SiO2(101) (α-cristobalite, 4.9 single silanols/nm²), band of the Si-O stretch of OH bonded to Si (mixed with the motion of the slab's own bonds; bend of OH bonded to Si; one mode per cell) at the reacting site before the step O-HfCl3* + H2S → O-HfCl2(SH)* + HCl (earlier: HfCl4 binds at O-H and loses Cl as HCl), slab model with a cell area of 1.6 nm² | PBEsol (remark: not checked against measurements; rough, from few k-points) | total in-plane IR intensity per cell (both components added) 37 km/mol
Si(001)-(2×1) slab with the remaining surface sites passivated by hydrogen, band of the scissor of SiH2 bonded to two Si (one mode per cell) at the reacting site before the step Cl* + H* → HCl(g) (with one atom from each of two neighbouring top atoms that aren't dimerised (SiH-Cl and SiH-H); each site atom also has an outer H), slab model with a cell area of 2.4 nm² | rev-vdW-DF2 (remark: not checked against measurements) | absolute IR intensity A per cell (E-field perpendicular to the surface) 15 km/mol
β-Si3N4(0001) with 6.0 NH2 and 6.0 NH per nm², band of the rock of CH3 bonded to N (the 4th highest in wavenumber of 4 such; one mode per cell) at the reacting site after the step N-H* + SiMe3(NMe2) → N-SiMe2(NMe2)* + CH4, 1.5 nm² cell | PBEsol (remark: not checked against measurements; the product may have lower forms; rough, from few k-points) | total in-plane IR intensity per cell (both components added) 0.9 km/mol